| Crystal | Case | Functional | Remark | C 1s core-electron binding energy (CEBE) from the adsorbate-free substrate's vacuum level on a scale anchored to one measured line [eV] |
|---|---|---|---|---|
| α-cristobalite SiO2(101) surface with 4.9 single silanol groups per nm² | C atom (in C13H17HfO4; bonded to O and 3 C) of the adsorbed product of the step O-Hf(MeCp)2(OMe)* + O3 → O-Hf(MeCp)(OMe)(MeCpO3)* (earlier: Hf(MeCp)2Me(OMe) binds at O-H and loses Me as CH4), coverage 0.61 × 10¹⁴ cm⁻² | r²SCAN ΔSCF on r²SCAN+rVV10 geometries | its lab check passed, but had no case like this; the product may have lower forms | 292.11 |